Simulation summary

Calculations on FeInPt6 (P4/mmm, No. 123) with r²SCAN yield a resistivity times mean free path along worst axis of 16.3 ×10⁻¹⁶ Ω m². Calculations on La2AuGaAl6 (P4mm) with r²SCAN yield a resistivity times mean free path along worst axis of 59.9 ×10⁻¹⁶ Ω m². Calculations on Nd5Sb3 (P63/mcm, No. 193) with r2SCAN+rVV10 yield a resistivity times mean free path along worst axis of 35.3 ×10⁻¹⁶ Ω m². Calculations on Ba3Pd4Si4 (Immm, No. 71) with r²SCAN yield a resistivity times mean free path along worst axis of 37.6 ×10⁻¹⁶ Ω m². Calculations on FeSiW (Pnma, No. 62) with r²SCAN yield a resistivity times mean free path along worst axis of 24.6 ×10⁻¹⁶ Ω m². With r²SCAN, we obtain for BaCa2SrZn (P4/mmm, No. 123) a resistivity times mean free path along worst axis of 30.8 ×10⁻¹⁶ Ω m² and a spin polarisation of current of 40 %. Calculations on MgPt3 (Cmmm, No. 65) with r²SCAN yield a resistivity times mean free path along worst axis of 8.66 ×10⁻¹⁶ Ω m². Calculations on CaCoPZn (P4/nmm, No. 129) with r²SCAN yield a resistivity times mean free path along worst axis of 44.1 ×10⁻¹⁶ Ω m² and a spin polarisation of current of 11 %. With r²SCAN, we obtain for Ir2NiSc3 (P-3m1, No. 164) a resistivity times mean free path along worst axis of 26.7 ×10⁻¹⁶ Ω m². Calculations on Al2CuPd9 (P4/mmm, No. 123) with r²SCAN yield a resistivity times mean free path along worst axis of 11.4 ×10⁻¹⁶ Ω m². With r²SCAN, we obtain for Al2Rh2Sr (P4/nmm, No. 129) a resistivity times mean free path along worst axis of 47.6 ×10⁻¹⁶ Ω m². With r²SCAN, we obtain for NbPt3Ti2 (Imma, No. 74) a resistivity times mean free path along worst axis of 14.2 ×10⁻¹⁶ Ω m² and a spin polarisation of current of 8 %.